Q: What does HSE06 give for AuKH2 in I4/mcm?
A: The theoretical electronic band gap is 1.21 eV.